Computed values

Crystal & Method & Remark & 0 K thermochemical limit for the reaction [eV] \\
\hline
gas-phase dissociative ionization e⁻ + InMe2 → InMe + CH3⁺ + 2 e⁻ & PBE0-D3(BJ)//ωB97X-D3(BJ) & not checked against measurements & 11.11 \\